Crystal & Symmetry & System & Theory & Remark & Theoretical largest spacing between adjacent energy levels near the Fermi level [eV] & Theoretical ε(lowest unoccupied) − ε(highest occupied) [eV] & experiment \\
\hline
MgCd5S2Se4 & R3 & neutral Cd vacancy (next to 4 Se), 24-atom cell & vdW-DF2 & doubtful: the moment doesn't fit the electron count, so bands are partly filled on this k-mesh & 0.794 & 0.000 & - \\
monoclinic As₂Ga₆P₃Sb & Cm, #8 & neutral V_Ga (site 5 of 6), 36-atom cell & r2SCAN meta-GGA & - & 0.745 & 0.000 & - \\
moganite (silicon(IV) oxide) & - & - & HSE06 hybrid DFT & - & 7.795 & 7.795 & SiO2 (amorphous): band gap = 8.9 eV (approximate) \\
sulphotsumoite (Bi₃STe₂) & - & Mg_Bi (next to 6 Te), 1 in 18 & WC & - & 0.233 & 0.000 & - \\